HSE06 predicts that Ba₈Zn₃HgO₁₂ [P1] has a Ba₂ZnO₃–Ba₂HgO₃ mixing energy (C2/c endmembers as reference) of 5.866 meV atom⁻¹.